## methylated a-SiO2 (SiOCH model) with 2.8 Si-CH3 and 1.4 OH per nm², reaction [CO2]H* + RuO4 → [CO2]ORuO2(OH)* at a full inhibitor layer of HCOOH (bound by HCOOH + OH* → CHO2* + H2O; 1.4 per nm²), surface cell area 1.45 nm², p = 10 Pa
transition-state theory on r2SCAN+rVV10 results
remark: not checked against measurements; one patch of a glass that a learned potential made; the slab may have a lower form; with estimated vibrations
common logarithm of the net per-site reaction rate in s⁻¹ at 150 °C, competition from other reactions ignored: -3.2
common logarithm of the net per-site reaction rate in s⁻¹ at 250 °C, competition from other reactions ignored: -2.5
common logarithm of the net per-site reaction rate in s⁻¹ at 350 °C, competition from other reactions ignored: -2.0

## Ge in No. 227, Se_Ge at the (111) extrinsic stacking fault, defect charge of 0
r2SCAN (VASP) results
V_rel (far from the fault): 11.7 Å3

## amorphous form of InGaZnO4, Ga atom (neighbours O at 1.81, 1.82, 1.85 and 1.87 Å; nearest metal Zn at 2.86 Å), melt-quench model no. 5, without defects
HSE06 ΔSCF on r2SCAN geometries results
remark: not checked against measurements; a learned potential made the glass
Ga 2p BE shift vs. mean Ga BE of the defect-free film: -0.03 eV

## 4H-SiC in No. 186, iridium substituting for carbon (Ir(C)), 1×10²⁰ cm⁻³ defects of charge +1 on quasi-cubic C sites of the 4H lattice, mean over crystal directions, ignoring scattering by free carriers
r2SCAN + T-matrix and Boltzmann transport results
remark: this method missed its lab check on dopants that give free carriers; the defect's scattering is probably a little low
lattice thermal conductivity suppression (1 − κ_L/κ_L,0) at 300 K: 69 %
increase in thermal resistivity at 300 K: 5.1 m K/kW

## amorphous In-Ga-Zn oxide (In:Ga:Zn = 5:1:3), O atom (bonded to 1 In, 1 Ga and 2 Zn; 3.20 Å from the defect) at an O vacancy holding two H (charge +2; as one H on metal and a hydroxyl; the missing O was bonded to 3 In and 1 Ga; nearest metals Ga at 1.8 Å, In at 2.3 Å, In at 2.3 Å, In at 2.3 Å and In at 3.5 Å)
HSE06 on r2SCAN geometries results
remark: such values missed their lab check; a learned potential made the glass
NQCC C_Q for ¹⁷O: 3.27 MHz

## gas-phase dissociative electron attachment e⁻ + NiCp(allyl) → Ni(allyl)⁻ + Cp
ωB97M-V//ωB97X-D3(BJ) results
remark: not checked against measurements
reaction threshold energy from thermochemistry at 0 K: 3.18 eV

## Si(100)-(2×1), with one NH2 and one H on each dimer, and every NH2 on the same side of the row, surface Si atom (bonded to H and 2 Si, and to O of the adsorbate; 1.6 Å below the adsorbate-free surface's top heavy atom) beside reacted H2O2 (split into H2O (with no bond to the surface) and O (on Si)), coverage 0.85 per nm²
HSE06 ΔSCF on r2SCAN+rVV10 geometries results
remark: other products may be lower
Si 2p3/2 XPS binding energy referred to the vacuum level of the surface before adsorption and calibrated to a single measured peak: 104.64 eV
XPS chemical shift of Si 2p3/2 from the substrate component: 1.28 eV

## N1 Ti1, vacancy-mediated niobium diffusion on the titanium sublattice, path: the lowest for long-range travel
PBEsol results
remark: not checked against measurements
E_m: 4.82 eV
pressure derivative of the migration barrier, dE_m/dP: 5.4 Å3
rate of change of the diffusion barrier with equibiaxial tensile strain in the (001) plane, lowest value over orientations: -373 meV/%
dE_m/dε for in-plane biaxial strain, (001) plane (ε > 0 in tension, max. over orientations): -57 meV/%
minimum strain derivative of the migration barrier over orientations, uniaxial stress along [100] (tensile strain positive): -155 meV/%
max. dE_m/dε over orientations (uniaxial stress ∥ [100], tensile ε > 0): 108 meV/%

## monoclinic ZrO2 in No. 14, ruthenium substituting for zirconium (Ru(Zr)), spin magnetic moments of 1 and 0 μB in charge states -3 and -4, respectively, metastable in charge state -4
HISS results
remark: one charge is never the lowest (negative U); it has rearranged away from the named sites; such values missed their lab check
optical ionization energy (vertical) for electron detrapping from charge -4: 1.16 eV

## gaseous POCl, name: chlorooxophosphorus
ωB97M-V//ωB97X-D3(BJ) results
energy of the optimised cation relative to the vertically ionised molecule: -0.19 eV
change in anion energy upon geometry optimization from the neutral structure: -0.31 eV

## V_O + NH complex near the a-HfO2/a-In2O3 interface, z = 6.5 Å into amorphous In2O3, with z = 0 at interface 1
HISS results
remark: one site in one model; shallow levels aren't counted; the passivant doesn't stay bonded at the defect
most stable defect charge state with the Fermi energy at the amorphous In2O3 valence-band edge: 2 e
stable charge q with the Fermi energy at the amorphous In2O3 conduction-band edge: 0.00 e

## interstitial H near the interface of amorphous Al2O3 on amorphous In3GaZn2O8, 0.2 Å into the amorphous Al2O3 from interface 2, bonded to 1 O at charge +1, bonded to 1 Ga at charge -1
HSE06 results
remark: one site in one model
net spin polarization N↑ − N↓ in charge state +1: 0.00 μB
H–O bond length, the shortest bond of the H atom, in charge state +1: 0.972 Å
IAO-based partial atomic charge on H at total charge +1: 0.40 e

## N2H4* + Br* → NH2NH* + HBr* on Mo(110) (5.3 Br/nm² precoverage), simulation cell of 1.12 nm² in the surface plane
harmonic transition-state theory on optB88-vdW//rev-vdW-DF2 results
remark: the same calculation in rev-vdW-DF2 missed its lab check on clean surfaces' barriers; the layer rearranges into a higher form than its reference, and a lower one may exist
log10 of the site-normalized backward rate constant in s⁻¹ at unit coverages, 300 °C: 6.6

## surface reaction AlHF_ads → AlH_ads + F_ads on RhAl(110), Al/Rh termination
harmonic transition-state theory on rev-vdW-DF2 results
remark: this method missed its lab check on barriers
log10 of the site-normalized backward rate constant in s⁻¹ at unit coverages, 300 °C: 11.3

## monoclinic HfO2 in No. 14, fluorine-nitrogen pair (F(O)–N(O)), charge +1, spin 1/2, on the O site with 3 Hf at a mean 2.08 Å and the O site with 3 Hf at a mean 2.08 Å, about C1 symmetry, nucleus: O with 3 Hf at 2.06 to 2.16 Å, 2.75 Å from the atom with the most spin
HSE06 results
remark: this charge is never the stable one
¹⁷O A-tensor eigenvalue of smallest magnitude: -0.16 MHz
¹⁷O principal hyperfine coupling constant (middle by magnitude): -0.51 MHz
principal component of A(¹⁷O) with the largest absolute value: -10.8 MHz
core contribution to the ¹⁷O Fermi contact term: 2.74 MHz

## Ni in Fm-3m, in shear on (110) along [1-10], other stresses relaxed
PBEsol results
length of the most stretched Ni–Ni bond at 17.5% shear strain: 2.593 Å
length of the most stretched Ni–Ni bond at 19.2% shear strain: 2.610 Å
length of the most stretched Ni–Ni bond at 21% shear strain: 2.628 Å

## gas-phase reaction [FeI2]2 → 2 FeI2
a collision-limit estimate on PBE0-D3(BJ) results
remark: not checked against measurements; a ground state's spin is unsure
common logarithm of an upper bound on the high-pressure-limit rate constant in s⁻¹ at 200 °C: 0.8
common logarithm of an upper bound on the high-pressure-limit rate constant in s⁻¹ at 300 °C: 3.9
common logarithm of an upper bound on the high-pressure-limit rate constant in s⁻¹ at 400 °C: 6.1

## HfZrO4 in Pc, Mg on Hf's site, net spin 0 μB at charge 0 and 1 μB at charge -1
HISS results
remark: the same atoms are lower as another defect; one charge is never the lowest (negative U); one vibration describes it poorly; the host also self-traps holes; from an extrapolated curve; such barriers missed their lab check, and real ones can be far lower
non-radiative hole-capture barrier by Marcus theory, starting from charge state -1: 0.26 eV

## amorphous form of Ga2O3, Ga atom (bonded to 5 O; 2.97 Å from the defect) at interstitial H (charge -1; as H on metal; nearest metals Ga at 1.5 Å, Ga at 2.9 Å, Ga at 2.9 Å, Ga at 3.0 Å and Ga at 3.0 Å)
HSE06 on r2SCAN geometries results
remark: such values missed their lab check; a learned potential made the glass; usually not the lowest form at this charge; includes a lasting rearrangement of the glass
nuclear quadrupole coupling constant C_Q of ⁷¹Ga: 17.9 MHz

## gaseous IrO2H2⁻, triplet, anion of: dihydridodioxoiridium
PBE0-D3(BJ)//ωB97X-D3(BJ) results
remark: a ground state's spin is unsure
relative electronic energy of the singlet (triplet = 0): 0.17 eV

## the first transition state in the aqueous cleavage of the Si-N bond of Si(CH3)(OH)2-NHSiH3 (a cluster model of SiCN) by HF, 3 further explicit waters, etchant at 1 mol/L, associative path; at this point: Si-F forms
ωB97M-V/SMD//B3LYP-D4 results
Si–N(leaving group) Wiberg bond index: 0.51
IAO partial charge of the central Si: 1.78 e
charge of the departing N atom in the intrinsic atomic orbital basis: -0.94 e
WBI(Si–F, forming): 0.12

## β-Si3N4 in P63/m, vacancy of N, on the N site with 3 Si neighbours at a mean 1.74 Å, net spin 1 μB at charge -2 and 0 μB at charge -3
DD-r2SCAN results
total mass-weighted distortion ΔQ (-2/-3): 1.62 amu^½ Å
maximum atomic displacement between charge states -2 and -3: 0.15 Å

## vacant O site near the boundary between non-crystalline Al2O3 and non-crystalline SiO2, distance to interface 1 = 1.7 Å, in a-SiO2, Si coordination number 2
HSE06 results
remark: one site in one model; not converged with the cell's size; this method missed its lab check; includes rebonding
mass-weighted distortion ΔQ (+2/0): 16.6 amu^½ Å

## cyclo[CH(SiCl3)CHCHCHCH] adsorbed on Si-terminated C49-TiSi2(021) (axes a < c < b)
optB88-vdW//rev-vdW-DF2 results
remark: the same calculation in rev-vdW-DF2 missed its lab check on binding energies
harmonic ΔG_ads at 200 °C, 10 Pa: 0.25 eV
harmonic ΔG_ads at 300 °C, 10 Pa: 0.56 eV
harmonic ΔG_ads at 400 °C, 10 Pa: 0.86 eV